Simulation summary

bixbyite Y₂O₃, Si_Y-v_Y, charge -2, C1 symmetry, local vibrational mode: the 2nd highest of 4, mainly a stretch of O-Si | r2SCAN | highest single-atom kinetic energy fraction of the mode among 3 O neighbors at 1.69 Å from the defect Si atom: 0.46 | kinetic energy distribution (KED) fraction for the Si atom in the defect: 0.36 | fractional contribution to the mode's kinetic energy from the 2nd largest contributor of 3 oxygen atoms 1.69 Å from the defect's silicon: 0.06 | fractional contribution to the mode's kinetic energy from the 3rd largest contributor of 3 oxygen atoms 1.69 Å from the defect's silicon: 0.05 | displacement angle θ relative to ⟨110⟩ (defect Si): 6 °
gas-phase SH⁺ formation via e⁻ + Sc(SH)₃ → Sc(SH)₂ + SH⁺ + 2e⁻ | CCSD(T)//ωB97X-D3(BJ) (remark: not checked against measurements) | thermodynamic threshold energy at 0 K: 14.41 eV
CoCp(CO)2 adsorbed on bare Ti(0001), coverage 0.84 per nm², intact | vdW-DF2 (remark: partly dissociated, with a bond stretched by over 18%) | d_min(Co_ads-Ti_surf): 2.49 Å
[FeF(H₂O)₅]²⁺ in aqueous solution, octahedral, sextet | ωB97M-V/SMD//B3LYP-D4 with no outer waters | IAO charge on Fe: 1.99 e | IAO charge on the F ligand: -0.68 e | average IAO charge per water ligand: 0.14 e | IAO partial charge of the most positively charged hydrogen atom: 0.453 e | Fe spin population: 4.38
gas-phase dissociative ionization e⁻ + LaH(NHMe)2 → LaH(NHMe) + NHMe⁺ (rearranged) + 2 e⁻ | CCSD(T)//ωB97X-D3(BJ) (remark: not checked against measurements) | thermodynamic threshold energy at 0 K: 9.75 eV
PbNiLu in P6̄2m, hexagonal, r2SCAN structure | r2SCAN | ballistic conductance per unit area across the (0001) plane: 0.519 ×10¹⁵ S/m² | ballistic conductance per unit area across the (101̄0) plane: 0.174 ×10¹⁵ S/m² | ballistic conductance per unit area across the (112̄0) plane: 0.170 ×10¹⁵ S/m² | ballistic conductance per unit area across the (101̄1) plane: 0.469 ×10¹⁵ S/m²
Mo(CH2CHCHCH2)(CH2CHCHCH) adsorbed on Mo(110) | rev-vdW-DF2 | adsorbate net charge from Bader charge analysis: -2.07 e | work function change upon adsorption at one adsorbate per 1.12 nm²: -1.09 eV | highest harmonic wavenumber of the adsorbate: 3043 1/cm
diamond cubic Si in Fd3̄m, cubic, Au_Si-Hᵢ, charge +1, spin 1/2, about C1 symmetry, nucleus: Si with 3 Si at 2.33 to 2.36 Å and 1 Au at 2.49 Å, with the most spin | r2SCAN on HSE06 geometries (remark: the isotropic part lacks core polarization) | A_iso(²⁹Si): -105 MHz | b(²⁹Si) (A∥ = a + 2b): -30.2 MHz
gas-phase reaction e + Ni(N₂) → Ni⁺ + N₂ + 2e | ωB97M-V//ωB97X-D3(BJ) (remark: not checked against measurements; unsure, as CCSD(T) disagrees) | thermodynamic threshold energy at 0 K: 7.73 eV
the gas-phase dissociative electron attachment e⁻ + CHF2CH2 → C2H3F + F⁻, parent molecule: 2,2-difluoroethyl radical | CCSD(T)//ωB97X-D3(BJ) (remark: not checked against measurements) | thermodynamic threshold energy at 0 K: -1.12 eV
aqueous [CrF2(OH)(H2O)3], octahedral, quartet | ωB97M-V/SMD//B3LYP-D4 with no outer waters | IAO charge on Cr: 1.57 e | IAO atomic charge averaged over the F ligands: -0.72 e | average IAO charge per water ligand: 0.15 e | sum of IAO atomic charges over the OH ligand: -0.61 e | IAO partial charge of the most positively charged hydrogen atom: 0.438 e | Cr spin population: 2.85
wurtzite AlN with Zn on 25% of the cation sites and Ta on 12.5% of the cation sites, stress-free, one quasi-random Al30Zn12Ta6N48 cell, uniform polarization reversal through the layered hexagonal structure | r2SCAN+rVV10 (remark: this method missed its lab check; real films switch at far lower fields) | forward-switching intrinsic E_c, from the steepest gradient of the energy–polarization path: 19.7 MV/cm | intrinsic E_c from the steepest slope of the path (backward): 19.6 MV/cm
gas-phase dissociative ionization e⁻ + SiH2Et2 → SiHEt2⁺ + H + 2 e⁻ | B2GP-PLYP-D3(BJ)//ωB97X-D3(BJ) (remark: not checked against measurements) | thermodynamic threshold energy at 0 K: 10.38 eV
reaction Al(C2H5)(EtCp)* → Al(EtCp)* + C2H5* on Al-terminated RuAl(100) | rev-vdW-DF2 | d_TS(Al-C), breaking bond: 2.38 Å | rigid-slab imaginary frequency at the first-order saddle point, given as a positive number: 73 1/cm | Q_ads^TS (Bader, net): -0.87 e | zero-point energy contribution to the forward activation barrier: 0.01 eV
gas-phase reaction MoOCl4 + Si(OOH)(OSiH3)3 → MoO(OOSi(OSiH3)3)Cl3 + HCl, second reactant: a molecular model of a hydroperoxide; surface modeled: silica | PW6B95-D3(BJ)//ωB97X-D3(BJ) (remark: not checked against measurements; the new group bends back onto the metal, which a surface may not allow) | ΔH_r(T = 298 K): -38.5 kJ/mol
Ti-substituted Pbca ZrO₂ (antipolar orthorhombic), Ti/(all cations) = 6.25%, clamped to the polar phase's (111) plane at 0% biaxial strain, in its own lowest orientation, one quasi-random Zr30Ti2O64 cell | LDA (remark: not checked against measurements) | energy relative to the polar orthorhombic Pca2_1 film: -10.5 meV per formula unit